First-principles data

P-doped ZnSe (F-43m, 6.25% of Se sites substituted, 1.4×10²¹ cm⁻³), periodic array of neutral dopants, at the undoped r2SCAN lattice, no spin-orbit coupling by LAK on r2SCAN geometries (remark: not checked against measurements) → number of delocalised holes introduced per dopant 1